Simulation summary

According to r2SCAN+U, quasi-harmonic to first order, MnU2O6 [P42/mnm] has a mean linear thermal expansivity α (r2SCAN+U, T = 300 K) of 4.9 10⁻⁶/K, a r2SCAN+U mean CLTE, 300 K to 1000 K of 5.8 10⁻⁶/K and a mode-averaged Gruneisen parameter ⟨γ⟩ at T = 300 K calculated with r²SCAN+U of 0.79.